Calculated properties

compound  symmetry  system  theory  remark  result
Ni₃Pd(112̄0) surface  R3̄m  slab thickness = 6.4 Å  vdW-DF2  -  density of electronic states g(E) within roughly 0.2 eV on either side of the Fermi level 1.654 states/eV per atom; spin polarization P close to the Fermi level -71.82 %; maximum local spin moment 0.754 μB
InGa3As2Sb2  C2  -  hybrid DFT (HSE06)  -  calculated max. energy gap near EF 0.682 eV; calculated HOMO-LUMO gap 0.682 eV
Cs₆OTe₂  P3̄  Se_Te defect, 1 out of 6  hybrid DFT (HSE06)  -  calculated max. energy gap near EF 2.669 eV; calculated HOMO-LUMO gap 2.669 eV
pyrite-type tin(IV) oxide  Pa3̄  Mo_Sn defect, 6.25% Mo doping  DFT-PBEsol  doubtful: the moment doesn't fit the electron count, so bands are partly filled on this k-mesh  net spin magnetization integrated over the cell 1.037 μB; maximum local spin moment 0.652 μB
InAg  P6/mmm  Ag_In⁰ defect (site 1 of 2), 36-atom host supercell  r2SCAN+D3(BJ)-ATM  -  density of electronic states g(E) within roughly 0.4 eV on either side of the Fermi level 0.333 states/eV per atom
antimony(III) sulfide  -  V_S⁰ defect (site 2 of 3) in a sheet, 30-atom host supercell  hybrid DFT (HSE06)  -  calculated max. energy gap near EF 1.289 eV; calculated HOMO-LUMO gap 1.289 eV
AgScSe₂(101̄0) surface  P3̄m1  slab thickness = 16.7 Å  DFT (r2SCAN)  -  E_vac − E_VBM 5.62 eV
Si3GeC2  Cmc21  -  hybrid DFT (HSE06)  -  average electron effective mass 0.29 m_0
Rb₂PoBr₆(111) surface  Fm3̄m  slab thickness = 12.5 Å  DFT (r2SCAN)  -  E_vac − E_CBM 3.79 eV
W₃TaS₂Se₆  Pmm2  W_S⁰ defect, 24-atom host supercell  DFT (r2SCAN)  -  density of electronic states g(E) within roughly 0.4 eV on either side of the Fermi level 0.092 states/eV per atom
CdPb₄S₅(001) surface  I4/m  slab thickness = 11.7 Å  hybrid DFT (HSE06)  -  E_vac − E_VBM 4.88 eV
Nb₄O₅  P4₂/nmc  Sb_Nb defect, 1 out of 16  r2SCAN+rVV10  doubtful: a missing or small moment may come from starting with too little spin, or none  density of electronic states g(E) within roughly 0.4 eV on either side of the Fermi level 0.309 states/eV per atom
LaNa₂SbTe₂S₂  P2/m  -  r2SCAN+D3(BJ)-ATM  -  E_f -1.27 eV atom⁻¹
CrTe₃Se₈  P3̄m1  -  PBEsol+DMFT  -  calculated band gap Eg 0.00 eV
BiLa₆Se₅  C2/m  -  DFT (r2SCAN)  -  E_f -2.08 eV atom⁻¹
Zn₃SSeTe(100) surface  Imm2  slab thickness = 8.1 Å  MACE-MPA-0 (machine-learned potential)  -  surface energy per unit area 0.23 J/m2
Ti3Nb3Al10  Cmmm  Hf substituting for Nb (next to 12 Al), 1 in 6  DFT-PBEsol  -  substitution energy -0.23 eV
NbWAl6  C2/m  -  DFT (r2SCAN)  -  E_f -0.32 eV atom⁻¹
Rh₂Cr  I4/mmm  -  PET-OMat-S (machine-learned potential)  -  bulk modulus K 227 GPa
SnCu₂MgSe₄  P4̄2m  -  optPBE-vdW  doubtful: the average over energy may be far from the value at the Fermi level itself, and can even change the other way  density of electronic states g(E) within roughly 0.4 eV on either side of the Fermi level 0.252 states/eV per atom
Ni₃Pt(010) surface  C2/m  slab thickness = 3.9 Å  hybrid DFT (HSE06)  -  calculated band gap Eg 0.00 eV
AgW₆(101̄1) surface  R3̄  slab thickness = 7.8 Å  DFT (r2SCAN)  -  work function 4.30 eV
Sn₂NiY₆  P6̄2m  V_Y⁰ defect (14-fold site), 27-atom host supercell  DFT (r2SCAN)  -  density of electronic states g(E) within roughly 0.4 eV on either side of the Fermi level 1.077 states/eV per atom
ordered PbSi₀.₅Ge₀.₅O₃  Fm3̄m  -  DFT (r2SCAN)  -  average electron effective mass 0.25 m_0